{"compound": "interstitial O in amorphous In-Ga-Zn-O with an In:Ga:Zn atomic ratio of 2:1:1", "method": "DFT-r2SCAN", "remark": "a learned potential made the glass; not checked against measurements, and a related check on crystals missed", "SD over sites of the (0/-2) CTL above the VBM [eV]": 0.19}